DFT results

compound & space group & expt. & method & density [g/cm³] & mean nearest-neighbor separation [Å] & unit cell dimension a [Å] & lattice constant c [Å] & mean distance between the zirconium site and the 6 closest atoms [Å] \\
\hline
ZrSe₂ & P3̄m1, no. 164 & density = 5.47 g/cm³, a = 3.798, c = 6.192 Å (hexagonal) & PBE+D3(BJ) & 5.662 & 2.686 & 3.739 & 6.036 & 2.686 \\